Simulation summary

r2SCAN run on Hf4ZnC2N (R-3m) finished: density = 12.20 g/cm³, energy above competing phases = 31 meV/atom, states at Fermi level = 0.23 per eV per atom
r2SCAN+rVV10 run on LaTe₂ (lanthanum ditelluride) (Pma2, #28) finished: density = 6.81 g/cm³, energy above competing phases = -11 meV/atom, cohesive energy = 4.72 eV/atom, states at Fermi level = 0.09 per eV per atom; vs measured: LaTe2 (Fe2As structure, P4/nmm): density = 6.82 g/cm³
r2SCAN+rVV10 run on Bi₃ScO₆ (R3̄, #148) finished: density = 8.08 g/cm³, energy above competing phases = 63 meV/atom, cohesive energy = 4.79 eV/atom
r2SCAN+rVV10 run on cubic perovskite RbUO₃ finished: density = 7.66 g/cm³, energy above competing phases = -65 meV/atom, cohesive energy = 6.29 eV/atom
r2SCAN run on Dy2O2(CN2) (P-3m1) finished: density = 6.80 g/cm³, energy above competing phases = -71 meV/atom
r2SCAN run on Fe4Al3Si (I4/mmm) finished: density = 5.88 g/cm³, energy above competing phases = 73 meV/atom, cohesive energy = 4.45 eV/atom, states at Fermi level = 0.67 per eV per atom
r2SCAN+rVV10 run on Hg₂ZnSe₃ (Cc, #9) finished: density = 7.33 g/cm³, energy above competing phases = 23 meV/atom, cohesive energy = 2.30 eV/atom
r2SCAN+rVV10 run on Ca₂Ge₃O₈ (C2/m, #12) finished: density = 4.72 g/cm³, energy above competing phases = 22 meV/atom, cohesive energy = 5.46 eV/atom
r2SCAN run on Fe₅Ge₂ (C2/m, #12) finished: density = 8.06 g/cm³, energy above competing phases = 59 meV/atom, cohesive energy = 4.45 eV/atom, states at Fermi level = 0.52 per eV per atom
r2SCAN+rVV10 run on Pt₈Au (P3̄m1, #164) finished: density = 21.14 g/cm³, energy above competing phases = 14 meV/atom, cohesive energy = 5.85 eV/atom, states at Fermi level = 1.48 per eV per atom
r2SCAN run on Ag₆SiO₄(SO₄) (I4₁/amd, #141) finished: density = 6.39 g/cm³, energy above competing phases = -13 meV/atom, cohesive energy = 4.05 eV/atom
r2SCAN run on NaHg2In2 (I4/mmm) finished: density = 8.03 g/cm³, energy above competing phases = 46 meV/atom, states at Fermi level = 0.43 per eV per atom